Computed values

We ran DFT-PBEsol on In4NPAs2 (P3m1) (-1.5% biaxial strain in the (10-10) plane) and found that its electronic density of states near the Fermi level (within about 0.2 eV) is 0.091 states/eV per atom, its strain energy per atom is 3.535 meV/atom and its mean in-plane stress (negative in compression) is -1.630 GPa.
We ran DFT-r2SCAN on tetragonal Zr₂AlIn (I4/mmm) and found that its electronic density of states near the Fermi level (within about 0.2 eV) is 0.620 states/eV per atom, its Fermi velocity averaged over the Fermi surface is 4.809 10⁵ m/s, its directionally averaged bare plasma frequency is 4.614 eV, its ωp (basal plane) is 5.007 eV, its unscreened plasma frequency along c is 3.707 eV and its ρ0λ averaged over transport directions is 13.11 10⁻¹⁶ Ω m².
We ran DFT-HSE06 on trigonal PdNi₂InSb (P3m1) and found that its electronic density of states near the Fermi level (within about 0.2 eV) is 0.380 states/eV per atom.
We ran MS-PBEl on tetragonal YScTi (I4mm) and found that its electronic density of states near the Fermi level (within about 0.2 eV) is 1.674 states/eV per atom and its Fermi velocity averaged over the Fermi surface is 2.082 10⁵ m/s.
We ran rev-vdW-DF2 on orthorhombic ZrTi₃ (Cmcm) and found that its electronic density of states near the Fermi level (within about 0.2 eV) is 1.265 states/eV per atom.
When tetragonal Hf₄Fe (I4/m) (at 6 GPa) is calculated with DFT-HSE06, the electronic density of states near the Fermi level (within about 0.2 eV) is 0.779 states/eV per atom and the largest local spin magnetic moment μ_spin is 1.667 Bohr magnetons.
When HfZrRu2Sb2 (P-4m2) is calculated with SCAN+rVV10, the electronic density of states near the Fermi level (within about 0.2 eV) is 1.220 states/eV per atom.
We ran r2SCAN+SOC on rhombohedral molybdenum mononitride (R3m) and found that its electronic density of states near the Fermi level (within about 0.2 eV) is 0.373 states/eV per atom and its Fermi velocity averaged over the Fermi surface is 6.582 10⁵ m/s.